DFT results

Formula & Symmetry & System & Functional & Remark & Mean density of states in a window of roughly ±0.2 eV centred on E$_F$ [states/eV per atom] \\
\hline
Sr$_2$Mg$_6$Zn$_3$ & #189 & (10$\bar{1}$0) surface plane, film thickness 22.1 Å & r2SCAN+D3(BJ)-ATM & doubtful & 0.571 \\
Co2PtNi3 & R-3m & (0001) surface, 12.4 Å film & DFT-HSE06 & - & 0.267 \\
HfTiMoCo & #216 & (110) surface plane, film thickness 8.8 Å & DFT-HSE06 & - & 0.717 \\
Ru$_5$Pt$_2$ & #71 & - & vdW-DF3-opt2 & - & 1.052 \\
La2NiAu2 & C2/m & (010) surface, 8.0 Å film & DFT-PBEsol & - & 0.708 \\
CaCo$_4$Sn$_6$ & #121 & (001) surface plane, film thickness 4.6 Å & DFT-PBEsol & doubtful & 1.476 \\
Au$_8$In & #12 & (100) surface plane, film thickness 4.3 Å & HSE12s & doubtful & 0.232 \\
MgLaNi$_2$As$_2$ & #164 & (10$\bar{1}$0) surface plane, film thickness 10.7 Å & DFT (LDA) & - & 0.578 \\
Na$_6$MgSn$_2$ & #12 & (010) surface plane, film thickness 10.9 Å & DFT-PBEsol & - & 0.196 \\
ScZr$_4$N$_5$ & #87 & (110) surface plane, film thickness 20.3 Å & TASK & - & 0.243 \\
LaIr$_2$GeSi & #107 & (100) surface plane, film thickness 4.1 Å & r2SCAN+SOC & - & 0.519 \\
Sc$_3$NiZn$_2$ & #65 & (010) surface plane, film thickness 13.7 Å & DFT-HSE06 & doubtful & 0.474 \\